formula & symmetry & system & functional & remark & result \\
\hline
lone Zn atom on otherwise adsorbate-free θ-TaN(0001) with Ta as the outermost layer & - & - & rev-vdW-DF2 & the same calculation in r2SCAN+rVV10 missed its lab check on barriers & activation energy for adatom hopping along the easiest direction 0.227 eV \\
the gas-phase reaction PtO2 → PtO + O & - & - & a collision-limit estimate on PBE0-D3(BJ) with Lindemann falloff & not checked against measurements & log10 of an upper bound on the rate constant in s⁻¹ at 300 °C, in 100 Pa of N2 -27.8 \\
Si-I & - & nitrogen–boron complex (N_Si–B_Si), charge -1, C3v symmetry, local vibrational mode: the highest of 2, 2-fold degenerate & DFT (r2SCAN) & - & proportion of the vibrational mode's kinetic energy localised on the boron of the defect 0.79; maximum kinetic energy distribution (KED) fraction among the 3 silicon atoms 2.01 Å from the defect's boron 0.07; fraction of the mode's kinetic energy on a Si atom 2.01 Å from the defect's B atom (2nd largest fraction among 3 such atoms) 0.07; 3rd highest kinetic energy distribution (KED) fraction among the 3 silicon atoms 2.01 Å from the defect's boron 0.07 \\
reaction Pt(CH2CHCH2)2(g) + 1/2 Si2H6(g) → PtSi(s) + 2 CH3CHCH2(g) + 1/2 H2(g) & - & - & CCSD(T) with measured sublimation enthalpies and rev-vdW-DF2's formation energy of the solid & - & ΔH(298 K) of reaction -3.63 eV \\
bare Ru(0001) & - & HfCl4 adsorbed on a full inhibitor layer of benzenethiol (bound by PhSH → C6H5* + S* + ½ H2; 1.9 per nm²), less one molecule per cell,, 1.57 nm² cell, gas at 10 Pa & transition-state theory on rev-vdW-DF2//r2SCAN+rVV10 & not checked against measurements; with estimated vibrations & log₁₀ of the equilibrium fractional surface coverage of the undissociated molecule at 250 °C, reactions excluded 0.0 \\
Ga2O3 in the amorphous state & - & O atom (neighbours Ga at 1.83 Å (which has 4 O), Ga at 1.92 Å (5 O), Ga at 1.99 Å (3 O); 3.23 Å from the defect) at an O vacancy (charge 0; the missing O was bonded to 3 Ga; nearest metals Ga at 1.6 Å, Ga at 1.6 Å, Ga at 3.0 Å, Ga at 3.1 Å and Ga at 3.8 Å) & LAK with a full core hole on r2SCAN geometries & such values missed their lab check; a learned potential made the glass & O K-edge XANES onset shift (same atom, with defect minus without) -0.55 eV; shift in the center of gravity of the O K-edge absorption relative to the same atom without the defect 0.00 eV \\
H-loss step CH2NH* → CHNH* + H* on the ScSi(010) slab (Sc/Si-terminated, bulk cell edges c < a < b) & - & - & optB88-vdW//rev-vdW-DF2 & not checked against measurements & reaction energy with each species adsorbed separately -0.02 eV \\
tBuCOOH adsorbed on Mo(110), with half a layer of O in threefold hollows (2×1) & - & adsorbed without dissociation, 0.89/nm² & rev-vdW-DF2 & - & d_min(O_ads-Mo_surf) 2.23 Å \\
Ti2N & P42/mnm, No. 136 & tin on the titanium site, element-rich limits at μi = μi(pure element) or where a vacancy formation energy reaches zero, other compounds neglected & DFT (r2SCAN) & not checked against measurements & defect formation energy of dissolved Sn, Ti-rich chemical potentials, bulk Sn reference 4.04 eV; defect formation energy of dissolved Sn, N-rich chemical potentials, bulk Sn reference 1.84 eV \\
WSi2 & I4/mmm, No. 139 & nickel diffusion by exchange with a vacancy, occupying the Si lattice site, associated with a missing Si atom & PBEsol on r2SCAN geometries & not checked against measurements; a lower, disordered structure isn't counted; activation energies built on it missed their lab check & barrier to migration parallel to the (001) plane 0.55 eV; upper bound on the barrier to 3D long-range migration, Em 2.36 eV; peak energy of the highest impurity–vacancy exchange step, measured from the most strongly bound impurity–vacancy pair 0.55 eV \\
SiH2F* → SiHF* + H* on Co/Si-terminated CoSi(100) & - & - & harmonic transition-state theory on RPBE//rev-vdW-DF2 & - & log10 of the forward rate constant in s⁻¹ at 200 °C 10.5; log10 of the forward rate constant in s⁻¹ at 300 °C 11.0; log10 of the forward rate constant in s⁻¹ at 400 °C 11.3; log10 of the backward rate constant in site⁻¹ s⁻¹ at 300 °C and unit coverages 13.1 \\
three-coordinated Si defect (2 × Si, 1 × O neighbors) near the interface of Si(001) with a SiO2/HfO2 stack, SiO2 next to the Si & - & 0.5 Å into the Si from interface 4, the lower (001) face of Si against SiO2, total charge 0, reaction: among the atoms of Si-H + HF, a step that breaks Si-H, O-H and Hf-F and forms Si-F, Hf-H and H-H & HISS + transition-state theory with a kT/h prefactor & one path at one site in one model; a more direct path may be much lower; the start differs between HSE06 and r2SCAN; not checked against measurements & order of magnitude, log10(k/s⁻¹), of the forward rate with zero-point vibrational energy correction at 125 °C -27.3; order of magnitude, log10(k/s⁻¹), of the forward rate with zero-point vibrational energy correction at 400 °C -10.7 \\